Simulation summary

Task: estimate the DD-r2SCAN result for N on O's site next to Ta on Hf's site in HfO2 [Pca21] (in its lowest form at each charge) (remark: not checked against measurements).
Answer: acceptor ionization energy (0/-1) 5.47 eV, pressure coefficient of the (0/-1) transition level relative to the valence band maximum 21 meV/GPa and d(EC − ET)/dp, 0/-1 level -10 meV/GPa